r2SCAN run on CaYIr4 in F-43m finished: colour CIELAB (L*) = 87, colour CIELAB (a*) = 0.00, colour CIELAB (b*) = 1, colour CIELAB (C*) = 1
r²SCAN+U run on monoclinic Cr2Ca3Si4O14 in C2/c, no. 15 finished: shear modulus = 52.1 GPa, Young's modulus = 135 GPa, Poisson ratio = 0.30, density = 3.50 g/cm³, hydrostatic bulk modulus = 109 GPa, universal anisotropy index = 1.4
r2SCAN run on orthorhombic ScNiSrSe3 in Cmcm, no. 63 finished: states at the Fermi level = 0.25 per eV per atom
r²SCAN+rVV10 run on monoclinic (C2H5N4)(NO3) in Cc, no. 9 finished: mean Bader charge (C) = 1.10 e, mean Bader charge (H) = 0.39 e, mean Bader charge (O) = -0.58 e, mean Bader charge (N) = -0.48 e